Calculated properties

hexagonal O4SiTi (P-6m2), +0.5% uniaxial strain parallel to [11-20] by rigid-ion Morse (force field) -> strain energy 0.152 meV/atom, σ_uniaxial (tensile > 0) 0.491 GPa
InS, two-dimensional structure, uniaxial ε = +1.2% along the shortest lattice translation by PBE+D3(BJ)+SOC -> strain energy 0.773 meV/atom, σ2D (uniaxial, tensile positive) 0.615 N/m
GeSiAs2Cl2 (C2), +2.25% biaxial strain in the (001) plane, other dimensions held by PBE+D3(BJ) -> strain energy 2.267 meV/atom, direction-averaged in-plane stress σip (positive for tension) 0.530 GPa
tetragonal AsTa (I4_1md), +3% biaxial (110) strain at constant perpendicular cell length by PET-OMat-S (machine-learned potential) -> strain energy 38.54 meV/atom, direction-averaged in-plane stress σip (positive for tension) 10.94 GPa
orthorhombic HgSeTeZn (Pmm2), +1% biaxial (100) strain at constant perpendicular cell length by SevenNet-0 (machine-learned potential) -> strain energy 1.840 meV/atom, direction-averaged in-plane stress σip (positive for tension) 0.960 GPa
orthorhombic MoTe4W (Pmmn), -1.5% uniaxial strain parallel to [001] by rVV10 -> strain energy 2.082 meV/atom, σ_uniaxial (tensile > 0) -1.696 GPa
GeSi2N4 (P21/m), +1.6% biaxial strain in the (001) plane, other dimensions held by DFT-PBE (remark: doubtful) -> strain energy 8.509 meV/atom
rhombohedral Pb7S4Se3 (R-3m), -3% uniaxial strain parallel to [11-20] by DFT-PBEsol -> strain energy 4.691 meV/atom, σ_uniaxial (tensile > 0) -1.850 GPa
SnGe3 (P-3m1), +4.5% biaxial strain in the (0001) plane by DFT-PBEsol -> strain energy 40.55 meV/atom, direction-averaged in-plane stress σip (positive for tension) 5.162 GPa
GaAl2N3 (P-3m1), +3.6% biaxial strain in the (10-10) plane by DFT-PBEsol -> strain energy 37.33 meV/atom, direction-averaged in-plane stress σip (positive for tension) 17.79 GPa
trigonal Mo2S2SeTe (P3m1), biaxially strained by +2.4% in the (0001) plane by DFT (LDA) -> strain energy 15.51 meV/atom, direction-averaged in-plane stress σip (positive for tension) 5.125 GPa
hexagonal Co6MoW (P-6m2), +3% uniaxial strain parallel to [11-20] by SevenNet-0 (machine-learned potential) -> strain energy 5.827 meV/atom, σ_uniaxial (tensile > 0) 4.821 GPa
KO3Cl (Pnma), +6.75% shear strain between [001] and [100] by DFT-r2SCAN -> strain energy 1.860 meV/atom, shear stress τ 0.517 GPa
monoclinic Cu2O2Pb (C2/c), biaxially strained by -2.25% in the (001) plane by PET-OMat-S (machine-learned potential) -> strain energy 3.545 meV/atom, direction-averaged in-plane stress σip (positive for tension) -1.527 GPa
monoclinic BiN4NbZn2 (Pm), biaxially strained by -1.5% in the (010) plane by DFT-PBEsol -> strain energy 4.277 meV/atom, direction-averaged in-plane stress σip (positive for tension) -3.281 GPa
monoclinic HfO8Ti3 (Cm), shear strain of +2.25% between the [100] and [010] directions by DFT-PBEsol -> strain energy 0.700 meV/atom, shear stress τ 0.800 GPa
Zr2SeTe3 (P3m1), +1% biaxial strain in the (0001) plane by r²SCAN+rVV10 -> strain energy 2.187 meV/atom, direction-averaged in-plane stress σip (positive for tension) 1.191 GPa
trigonal Cd3MgO6Zn2 (P31m), -0.5% uniaxial strain parallel to [11-20] by r²SCAN+D3(BJ)-ATM -> strain energy 0.084 meV/atom, σ_uniaxial (tensile > 0) -0.381 GPa
wurtzite SeZn (P6_3mc), biaxially strained by +1.2% in the (10-10) plane by DFT-PBE -> strain energy 2.037 meV/atom, direction-averaged in-plane stress σip (positive for tension) 1.242 GPa
rhombohedral AlInO3 (R3c), +2% biaxial (0001) strain at constant perpendicular cell length by DFT-PBE -> strain energy 11.79 meV/atom, direction-averaged in-plane stress σip (positive for tension) 8.998 GPa
monoclinic Ga4NP3 (Cm), biaxially strained by -1.2% in the (010) plane by SevenNet-l3i5 (machine-learned potential) -> strain energy 2.366 meV/atom, direction-averaged in-plane stress σip (positive for tension) -1.713 GPa
magnesite (CMgO3) (R-3c), biaxially strained by +2% in the (0001) plane by DFT-PBE -> strain energy 5.838 meV/atom, direction-averaged in-plane stress σip (positive for tension) 5.086 GPa
W2SSe3, sheet, +3% uniaxial strain in its plane, at right angles to a shortest lattice vector by DFT-r2SCAN -> strain energy 10.39 meV/atom, σ2D (uniaxial, tensile positive) 3.532 N/m
InGaZnO4 (R3m), -2.4% biaxial strain in the (0001) plane by SevenNet-l3i5 (machine-learned potential) -> strain energy 11.73 meV/atom, direction-averaged in-plane stress σip (positive for tension) -6.760 GPa
hexagonal AlCrN2Ti4 (P-6m2), +0.5% uniaxial strain parallel to [0001] by MACE-MPA-0 (machine-learned potential) -> strain energy 0.249 meV/atom, σ_uniaxial (tensile > 0) 1.236 GPa
monoclinic O8Ti3Zr (Cm), biaxially strained by +2.4% in the (100) plane by DFT (LDA) -> strain energy 11.65 meV/atom, direction-averaged in-plane stress σip (positive for tension) 6.194 GPa
orthorhombic MoW2 (Fmmm), uniaxial ε_[100] = +3%, ε⊥ = 0 by EAM (force field) -> strain energy 20.88 meV/atom, σ_uniaxial (tensile > 0) 13.45 GPa
S2Sn, two-dimensional structure, uniaxial Δa/a0 = +4% at fixed transverse dimensions, with a the shortest lattice vector by MACE-MPA-0 (machine-learned potential) -> strain energy 12.84 meV/atom, σ2D (uniaxial, tensile positive) 2.437 N/m
MgZnO2 (Cm), -2.4% uniaxial strain along [010] by rigid-ion Morse (force field) -> strain energy 2.094 meV/atom, σ_uniaxial (tensile > 0) -2.440 GPa
orthorhombic CoMnNiPd (Pmm2), -3% biaxial (001) strain at constant perpendicular cell length by DFT-PBE (remark: doubtful) -> strain energy 32.65 meV/atom
hexagonal AsCuF3Li4 (P6/mmm), uniaxial ε_[0001] = +2.25%, ε⊥ = 0 by PET-OMat-S (machine-learned potential) -> strain energy 1.859 meV/atom, σ_uniaxial (tensile > 0) 1.926 GPa
tetragonal Ga3In2Sb5 (I-4m2), biaxially strained by +2.4% in the (001) plane by vdW-DF-cx (remark: doubtful) -> strain energy 7.094 meV/atom